| crystal | functional | remark | activation energy from the adsorbed reactant [eV] |
|---|---|---|---|
| reaction Ti(N(CH3)2)Cl2* → TiCl2* + N(CH3)2* on Si/Ti-terminated C54-TiSi2(131) (axes a < b < c) | rev-vdW-DF2 | this method missed its lab check | 1.15 |